Calculated properties

RPBE//rev-vdW-DF2 gives cyclo[CCCHCHCHCH] adsorbed on Ru/Si-terminated CsCl-type RuSi(110) precovered with 12.3 Si per nm² (0.97 nm² cell) (remark: the same calculation in rev-vdW-DF2 missed its lab check on clean surfaces) a formation energy ΔE_f with respect to gaseous CH₄ and H₂ of 7.56 eV and a change in adsorption energy relative to the clean surface (positive = weaker binding) of -1.03 eV.
DFT-r2SCAN predicts that an In atom (neighbours O at 2.09, 2.13, 2.20 and 2.36 Å; H at 2.02 Å; nearest metal Ga at 3.01 Å; 1.76 Å from the defect) with the most spin in its sphere at an O vacancy holding one H (charge 0; as H on metal; the missing O was bonded to 3 In; nearest metals In at 1.8 Å, In at 2.0 Å, In at 2.2 Å, Zn at 3.1 Å and Zn at 3.3 Å) in amorphous InGaZnO4 of low density (4.75 g/cm³) (remark: a learned potential made the glass; it may ionize in a larger cell; this form is never the stable one in HSE06) has a s-projected atomic spin population (PAW sphere) of 0.084 electrons, a p-orbital spin population in the atom's PAW sphere of 0.056 electrons and a d-projected spin population within the atomic PAW sphere of 0.007 electrons.
LAK ΔSCF on r²SCAN geometries gives an In atom (with a share of the trapped electrons; neighbours O at 2.23, 2.29, 2.30 and 2.39 Å; nearest metal In at 3.07 Å; 1.78 Å from the defect) at an O vacancy with one H 2.2 Å away (charge -1; as H on metal; the missing O was bonded to 4 In; the metals nearest to the vacant site are In at 1.8 Å, In at 2.0 Å, In at 2.4 Å, In at 2.6 Å and In at 3.7 Å) in amorphous In-Ga-Zn-O (In:Ga:Zn = 3:1:1) (remark: not checked against measurements; a learned potential made the glass; it may ionize in a larger cell; metals trap two of the electrons, and in HSE06 such forms are almost never as stable as charge +1; without the cell's charged background, about 0.2 eV higher per unit of positive charge) an In 3d XPS binding energy shift vs. the mean over In atoms in the defect-free film of -0.17 eV.
DFT-PBEsol predicts that manganese substituting for silicon (MnSi) in 4H-SiC (4H structure, k site of the Si sublattice, defect charge -1, 4 unpaired spins) (remark: its small supercell probably lowers the symmetry; rough, as its electronic state depends on the k-points; rough, as an atom is too loosely held to be harmonic; sensitive to a small gap between the defect's levels) has an on-site force constant of Mn along the softest direction of 10.2 eV/Å², a Mn self-force constant in the principal direction of intermediate stiffness of 18.9 eV/Å² and an on-site spring constant k_max of manganese in the direction of greatest stiffness of 19.6 eV/Å².
HSE06 on r²SCAN geometries gives an In atom (bonded to 5 O; 3.22 Å from the defect) at an O vacancy holding two H (charge +2; as one H on metal and a hydroxyl; the missing O was bonded to 3 In and 1 Zn; nearest metals In at 2.1 Å, In at 2.1 Å, In at 2.6 Å, Zn at 2.9 Å and In at 3.2 Å) in amorphous In-Zn oxide (In:Zn = 2:1) (remark: such values missed their lab check, which had only other elements; a learned potential made the glass; the sign means little, as η is near 1) a ¹¹⁵In C_Q of 168 MHz.
DFT-r2SCAN predicts that Ti-substituted 4H-SiC (P63mc, 2.78% of C atoms replaced, dopant density 1.3×10²¹ cm⁻³) (periodic neutral impurity centers of C_1h symmetry, pseudo-cubic site with a first shell of 4 Si, pristine r2SCAN lattice vectors, non-SOC calculation) (remark: not checked against measurements) has a computed mean energy of the third-lowest impurity band in the gap (above the valence band edge) of 1.86 eV, a computed bottom of the third-lowest impurity band in the gap (above the valence band edge) of 1.66 eV, a computed top of the third-lowest impurity band in the gap (above the valence band edge) of 1.97 eV, a filling of the third-lowest impurity band in the gap of 100 %, a share on Ti of the third-lowest impurity band in the gap of 48 % and a share on Ti's neighbors of the third-lowest impurity band in the gap of 23 %.
DD-PBE0 on HSE06 geometries gives a complex of scandium substituting for magnesium and fluorine substituting for oxygen (ScMg–FO) in periclase (MgO) (charge +1, spin 1/2, about C2v symmetry, nucleus: F with 5 Mg at 2.08 to 2.24 Å and 1 Sc at 2.26 Å, part of the defect, 2.26 Å from the atom with the most spin) an a_iso(¹⁹F) of 8.32 MHz, a ¹⁹F axial hyperfine parameter (A∥ − a_iso)/2 of 30.3 MHz and an atomic spin population (Voronoi partitioning) of 0.041 electrons.
ωB97M-V//ωB97X-D3(BJ) predicts that the gas-phase reaction Hf(CH3)2Cp2 + Si(CH3)(OSiH3)3 → Hf(CH3)3Cp + Si(OSiH3)3(cyclo[CHCHCHCHCH]) (second reactant: a molecular model of a methyl; surface modeled: a low-k organosilicate) (remark: not checked against measurements) has an enthalpy change of the reaction at 298 K of 182.1 kJ mol⁻¹, a reaction free energy ΔG at 100 °C and 1 bar of 162.9 kJ mol⁻¹, a reaction free energy ΔG at 200 °C and 1 bar of 158.4 kJ mol⁻¹, a reaction free energy ΔG at 300 °C and 1 bar of 153.9 kJ mol⁻¹ and a reaction free energy ΔG at 400 °C and 1 bar of 149.5 kJ mol⁻¹.
ωB97X-D3(BJ) gives the transition state of the gas-phase protolysis Co(EtCp)2 + CH3OH → Co(CH3O)(EtCp) + EtCpH (quartet path; EtCpH: 1-ethylcyclopentadiene) a length of the forming H–C bond of 1.31 Å and a MBO of the forming H–C bond of 0.57.
RPBE//r²SCAN+rVV10 predicts that the etch step (*Ge)(*GeH)2GeI + HI(g) → (*GeH)2GeI2 + *GeH (HI breaking the Ge-Ge back bond) on Ge(110):H (1 H per top Ge) (1.36 nm² surface cell) (remark: r2SCAN+rVV10 missed its lab check on barriers; other bonds change too) has an E_a (from the adsorbed state) of 1.96 eV, a relative TS energy (separated reactants = 0) of 2.02 eV, a backward barrier of 1.93 eV and an effective activation energy E_a,eff (greatest rise from any state to any later state) of 2.02 eV.
RPBE gives diffusion of the pair of substitutional Ag and a vacancy on Si sites in bulk C11b MoSi2 (remark: not checked against measurements) a migration activation energy of 0.78 eV.
r²SCAN+rVV10 gives α-quartz SiO2(10-10) with 7.6 vicinal silanols per nm², after adsorbing 0.8 HF per nm² (1.31 nm² surface cell) a mean Bader charge of added F bonded to 1 Si of -0.88 e and a mean F-Si bond length for added F bonded to 1 Si of 1.591 Å.
HSE06-D3(BJ)//r²SCAN+rVV10 gives the reaction Sn(CF3COO)2* + F* + CF3COOH(g) → Sn(CF3COO)3* + HF(g) at a top Sn atom (originally bonded to 6 F) on (001) surface of SnF₄ (1.65 nm² surface cell) (remark: not checked against measurements; a state may be metastable) a reaction energy of the ligand's uptake of 0.30 eV.
HSE06 (partly with r²SCAN force constants) + T-matrix and Boltzmann transport gives hafnium substituting for silicon (HfSi) in beta-Si₃N₄ (defects of charge -2 at 1 × 10²⁰ cm⁻³, no scattering by free electrons or holes) (remark: the same calculation in r2SCAN missed its lab check on dopants that give free carriers; this method makes the pure crystal's conductivity far too high) an average inverse relaxation time for phonon-defect scattering at 2 THz (mass term only) of 5.9 ns⁻¹, an average inverse relaxation time for phonon-defect scattering at 3 THz (mass term only) of 79 ns⁻¹, an average inverse relaxation time for phonon-defect scattering at 4 THz (mass term only) of 350 ns⁻¹, an average inverse relaxation time for phonon-defect scattering at 6 THz (mass term only) of 150 ns⁻¹, an average inverse relaxation time for phonon-defect scattering at 8 THz (mass term only) of 84 ns⁻¹ and an average inverse relaxation time for phonon-defect scattering at 12 THz (mass term only) of 71 ns⁻¹.
r²SCAN+rVV10 predicts that the polar Pca2₁ phase of Hf₀.₅Zr₀.₅O₂ with 12.5 cat.% Sc and compensating vacancies on 3.12% of O sites ((111)-oriented film at -2% epitaxial strain, biaxial, one Hf₁₄Zr₁₄Sc₄O₆₂ special quasirandom structure, uniform switching through the t-phase) (remark: not checked against measurements; the polar phase is strongly distorted) has an activation barrier for ferroelectric switching of 20.7 meV per formula unit, an energy of the switched state referenced to the as-built state, dopants staying on the same sites of 11.9 meV per formula unit, a P_sp (half the switching charge along c) of 41.2 μC/cm2 and a spontaneous polarization along the film normal of 24.5 μC/cm2.
optB88-vdW//rev-vdW-DF2 predicts that the reaction Ru(acac)2(CO)2* → Ru(acac)(CO)2* + acac* on Al-terminated RuAl(100) precovered with 11.2 H per nm² (1.61 nm² cell, acac: acetylacetonate) (remark: the same calculation in rev-vdW-DF2 missed its lab check on clean surfaces' barriers; the clean surface was searched harder than the layer; the saddle is mainly another motion than the bond's breaking; it binds differently on the clean surface) has a TS energy shift, covered minus clean surface, gas-referenced of -1.07 eV.
G₀W₀@r²SCAN + r²SCAN+rVV10 relaxation energies gives gadolinium substituting for magnesium (GdMg) in Mg₃CdTe₄ in No. 215 (chemically ordered alloy) (remark: the carriers may be the host's own; spin-orbit coupling matters here, and is left out; the host's gap may be too narrow; not converged with the cell's size; not checked against measurements; 4f levels left out) a (+/−) defect level above the top of the valence band of 2.83 eV.
r²SCAN ΔSCF on r²SCAN+rVV10 geometries predicts that a surface In atom (bonded to 5 O, and to Cl of the adsorbate; 0.8 Å below the adsorbate-free surface's top heavy atom) beside reacted ZrCl4 (split into Cl3Zr (on In and O) and Cl (on In)) on bare bixbyite In2O3(111) (coverage 0.56 per nm²) (remark: its lab check passed, but had no case like this; its calibration, in a metal, may not carry over; other products may be lower) has an In 3d5/2 core-level binding energy (CLBE, from the surface's pre-adsorption vacuum level, aligned to one measured peak) of 449.29 eV.
collision-limit rate theory on ωB97M-V//ωB97X-D3(BJ) predicts that the reaction of RuHCl(CO)₃ with H₂ to form RuH₂(CO)₃ and HCl in the gas phase (remark: this method missed its lab check on rates; no saddle was found, and the real rate may be far lower) has a log10 of an upper bound on the fraction of collisions that lead to reaction at 100 °C in the high-pressure limit of -10.3, a log10 of an upper bound on the fraction of collisions that lead to reaction at 200 °C in the high-pressure limit of -7.9, a log10 of an upper bound on the fraction of collisions that lead to reaction at 300 °C in the high-pressure limit of -6.4 and a log10 of an upper bound on the fraction of collisions that lead to reaction at 400 °C in the high-pressure limit of -5.4.
RPBE//r²SCAN+rVV10 gives the removal of one surface atom as NH3(g) on GaN(101̄0) passivated by one OH on each outermost Ga and one H on each outermost N, with 8.1 HF per nm² adsorbed (0.99 nm² surface cell) (remark: not checked against measurements; a rebuilt layer, which a real surface needn't reach; an upper bound) a ΔE_rem (minimum over sites found, any ligands supplied by the surface) of 0.95 eV.
HSE06 on r²SCAN geometries predicts that a Ga atom (bonded to 4 O at 1.84 to 1.92 Å) in amorphous Ga-Zn oxide (Ga:Zn = 2:1) (defect-free, quenched sample 5) (remark: such values missed their lab check; a learned potential made the glass) has a nuclear quadrupole coupling constant C_Q of ⁷¹Ga of -13.4 MHz.
r²SCAN ΔSCF on r²SCAN+rVV10 geometries predicts that a surface O atom (bonded to H and Hf, and to Sn of the adsorbate; 0.1 Å below the adsorbate-free surface's top heavy atom; one of 2 alike) beside the adsorbed product of the step O-H* + Sn(NMe2)4 → O-Sn(NMe2)3* + HNMe2 on hydroxylated m-HfO₂(1̄11) with 2.3 terminal OH, 2.3 bridging OH and 2.3 H₂O per nm² (θ = 0.76 nm⁻²) (remark: its lab check passed, but had no case like this; the product may have lower forms) has an O 1s core-level binding energy (CLBE, from the surface's pre-adsorption vacuum level, aligned to one measured peak) of 536.37 eV, an O 1s binding energy shift relative to the substrate peak of 1.64 eV, an initial-state contribution to the O 1s core-level shift relative to the substrate peak of 0.74 eV and an O 1s final-state shift vs. the substrate line of 0.90 eV.
DFT-r2SCAN gives an O atom (bonded to 1 In, 1 Ga and 2 Zn at 1.87 to 2.22 Å) in amorphous In-Ga-Zn-O (In:Ga:Zn = 2:1:1) (melt-quench model no. 8, without defects) (remark: such values missed their lab check; a learned potential made the glass; the sign means little, as η is near 1) a NQCC C_Q for ¹⁷O of -3.11 MHz and an EFG tensor asymmetry of 0.98.
DFT-HSE06 gives a Si atom (bonded to 3 Si at 2.32 to 2.36 Å; 2.1 Å from the defect's centre; 4.6 Å into the Si from the interface) at a Si vacancy (charge -2; 3.4 Å into the Si from the interface) in a stack of SiO₂/Si(001) (model 3) (remark: one small model of the interface) a q_IAO(Si) in the ground state of -0.17 e.
DFT-HSE06 predicts that interstitial-type O defect near the interface of an orthorhombic Hf₀.₅Zr₀.₅O₂(100) layer on non-crystalline Al₂O₃ (4.1 Å inside a-Al₂O₃ from interface 1, Al coordination number 3 (q = 0) and 3 (q = -2)) (remark: one site in one model; a metastable level; the defect moves or rebonds away from this site; its depth differs with its charge; this method missed its lab check) has an ε(0/-1) above the valence band of orthorhombic-phase Hf₀.₅Zr₀.₅O₂ of 2.81 eV, a (0/-1) transition level below the conduction band minimum of orthorhombic Hf₀.₅Zr₀.₅O₂ of 2.75 eV, a thermodynamic transition level ε(0/-1) relative to the valence band maximum of amorphous Al₂O₃ of 2.33 eV and a (0/-1) charge transition level below the CBM of amorphous Al₂O₃ of 3.11 eV.
DD-PBE0 on HSE06 geometries predicts that a complex of yttrium substituting for zirconium and gallium substituting for hafnium (YZr–GaHf) in HfZrO₄ in No. 7 (polar orthorhombic phase, Hf and Zr in alternate (001) planes, charge -1, spin 1/2, about C1 symmetry, nucleus: Zr with 7 O at 2.00 to 2.30 Å, 3.15 Å from the atom with the most spin) (remark: this charge is never the stable one; the isotropic part is numerically unsure by about 3 MHz; the isotropic part lacks core polarization) has a ⁹¹Zr Fermi contact term A_iso of 2.02 MHz.
rev-vdW-DF2 gives NH₂* on hfac-precovered Ir(111) (1.9 hfac/nm²) (1.61 nm² cell, hfac: hexafluoroacetylacetonate) (remark: this method missed its lab check on clean surfaces; the layer rearranges into a higher form than its reference, and a lower one may exist) a formation energy ΔE_f with respect to gaseous NH₃ and H₂ of -0.60 eV.
DFT-HSE06 gives Mg on B's site next to O on N's site in h-BN in P63/mmc (at the measured lattice, charge +1, spin 1/2, about Cs symmetry, nucleus: O with 2 B at 1.41 Å and 1 Mg at 1.95 Å, part of the defect, 2.78 Å from the atom with the most spin) a smallest-magnitude principal value of the ¹⁷O hyperfine tensor of 4.86 MHz, a principal component of A(¹⁷O) with the second-largest magnitude of 5.30 MHz, a principal component of A(¹⁷O) with the largest absolute value of 5.92 MHz and a core-polarization contribution to the ¹⁷O isotropic hyperfine coupling constant of 0.03 MHz.
ωB97M(2) with measured sublimation enthalpies predicts that the reaction Ru(PhEt)(chd)(g) + 16 H2O(g) → Ru(s) + C6H6(g) + 8 CO2(g) + 22 H2(g) (PhEt: ethylbenzene, chd: 1,3-cyclohexadiene) (remark: the same calculation in ωB97M-V missed its lab check) has a reaction enthalpy at 298 K of 6.68 eV.
DFT-HSE06 gives a complex of the nitrogen self-interstitial and scandium substituting for aluminum (Nᵢ–Sc_Al) in 2H-AlN (charge +2, spin 1/2, about Cs symmetry, nucleus: Al with 4 N at 1.86 to 1.92 Å, 3.37 Å from the atom with the most spin, mean of 2 alike) an e²qQ/h of ²⁷Al of 4.33 MHz, an asymmetry parameter of the electric-field-gradient (EFG) tensor of 0.57 and an atomic spin population (Voronoi partitioning) of 0.001 electrons.
harmonic transition-state theory on rev-vdW-DF2 predicts that the surface reaction TiF₄* + Al* ⟶ TiF₃* + AlF* over Al-terminated Al₃Ti(110) with 17.1 nm⁻² of preadsorbed Al (surface cell area 1.4 nm²) (remark: this method missed its lab check on clean surfaces' barriers; the surface itself rearranges; the layer rearranges into a higher form than its reference, and a lower one may exist; a structure isn't fully relaxed; the barrier may be too low, as DFT didn't follow the whole path; DFT didn't follow the whole path; may be too fast, as any rise to the separated fragments isn't counted) has a log10(k_f/s⁻¹) at 200 °C, per site at unit coverages of 11.7, a log10(k_f/s⁻¹) at 300 °C, per site at unit coverages of 11.8 and a log10(k_f/s⁻¹) at 400 °C, per site at unit coverages of 11.9.
optB86b-vdW on r²SCAN geometries gives antimony substituting for nitrogen (SbN) in Ti₂CN in No. 141 (chemically ordered alloy) (remark: not checked against measurements) a solution energy of Sb relative to bulk Sb and N₂ of 9.69 eV.